compound & space group & system & theory & total magnetic moment change ΔM upon vacancy formation [μB] \\
\hline
ThPt$_{5}$Al & #123 & neutral point defect V$_{Pt}$ & r²SCAN & 0.00 \\
K$_{2}$Pb$_{2}$O$_{3}$ & #199 & neutral point defect V$_{Pb}$ & r²SCAN & 0.34 \\
Zr2Ag2Al & I4/mmm & neutral Zr vacancy & r²SCAN & 0.00 \\
Ca$_{6}$Ga$_{2}$As$_{2}$Se$_{5}$ & #160 & neutral point defect V$_{Se}$ & r2SCAN+rVV10 & 0.00 \\
Ac$_{2}$Sn$_{2}$O$_{7}$ & #227 & neutral point defect V$_{O}$ & r²SCAN & 0.00 \\
Ti$_{7}$MoN$_{8}$ & #123 & neutral point defect V$_{N}$ & r²SCAN & 0.00 \\
orthorhombic ZnSiN2 & Pna21 & neutral N vacancy & r²SCAN & 1 \\
β-MgMoO4 & C2/m & neutral O vacancy & r2SCANh & 0.00 \\